Simulation summary

When Na7EuGa6AlGe5O24(BH4)2 [P1, no. 1] is calculated with DFT-HSE06, the computed bandgap is 2.05 eV.

We ran r2SCAN+rVV10 on ScInTe2 [R-3m] and found that its average surface energy γ_avg of the Wulff particle is 0.39 J/m², its surface area fraction of the dominant form on the equilibrium crystal shape is 41 %, its flatness of the Wulff construction is 1.56, its crystal elongation from the Wulff construction is 1, its ECS sphericity is 0.89 and its formation energy of a 5-nanometer particle is -0.890 eV per atom.

We ran DFT-r2SCAN on the (100) facet of Zr7N8 [Fm-3m, no. 225] (remark: on the Zr3N4 side of (100), next to N and Zr) and found that its r²SCAN barrier height Eb for dissociative chemisorption of gaseous H2 is 0.32 eV, its ΔE‡_diss(H2*, r²SCAN) is 0.46 eV, its r2SCAN saddle-point energy for H2 dissociation is 0.32 eV and its r²SCAN co-adsorption energy of adjacent H2 fragments is -0.43 eV.

When the (111) surface of Mn2FeRh3Sb2 [P-4m2] is calculated with DFT-r2SCAN, the workfunction is 4.29 eV.